DFT results

[DFT-r2SCAN] rhombohedral KNaF2 (R-3m, no. 166): avg. Bader charge (K) = 0.86 e, avg. Bader charge (Na) = 0.90 e, avg. Bader charge (F) = -0.88 e
[DFT-r2SCAN] monoclinic Au5ZnAl2 (C2/c, no. 15): formation energy from the elements = -0.21 eV atom⁻¹
[r²SCAN+rVV10] orthorhombic TlPSe2S (Immm, no. 71): electron effective mass m_e* along the a direction = 0.47 m0, m_e*[001] = 0.88 m0, m_e*[010] = 2.1 m0
[DFT-r2SCAN] hexagonal Mg3Ir (P63cm, no. 185): formation energy from the elements = -0.35 eV atom⁻¹
[DFT-r2SCAN] CrPd8 (I4/mmm): atomic volume = 14.8 Å^3/atom
[DFT-r2SCAN] orthorhombic Fe4NiAl5 (Pmmm, no. 47): atomic volume = 12.4 Å^3/atom
[DFT-r2SCAN] tetragonal NaTlCu2F8 (I422, no. 97): electron eff. mass (ab plane) = 15 m0, m_e*[001] = 8.8 m0
[DFT-r2SCAN] orthorhombic La3NiAu3 (Imm2, no. 44): reflectance at 450 nm = 52 %, reflectance at 550 nm = 52 %, reflectance at 633 nm = 57 %, reflectance at 650 nm = 58 %
[DFT-r2SCAN] tetragonal Ba2Pd4AuSb3 (P-4m2, no. 115): atomic volume = 24.0 Å^3/atom
[DFT-r2SCAN] ScRh2Bi (Fm-3m): electron occupation of the 6p subshell per bismuth atom = 3.3, E_F-referenced center of mass of the occupied Bi 6p partial DOS = -4.62 eV
[r²SCAN+U] monoclinic KLiCeBr5 (C2/c, no. 15): total magnetic moment per atom = 0.00 Bohr magnetons per atom
[DFT-r2SCAN] tetragonal La2YSn2 (P4/mbm, no. 127): d ln M/d ln V = -0.04, bulk modulus = 58.4 GPa